Calculated properties

1. ordered Cd0.5Zn0.5S0.75Te0.25 (space group R3m), -2% biaxial strain in the (0001) plane: HSE06 hybrid DFT calculated bandgap energy 0.35 eV
2. Se4Ta3V3 (space group Amm2): HISS calculated bandgap energy 0.00 eV
3. PdAl5 (space group I4/mcm): r2SCAN+SOC calculated bandgap energy 0.00 eV
4. ordered RbSrAs0.5Sb0.5 (space group P4mm): PBEsol+D3 calculated bandgap energy 0.86 eV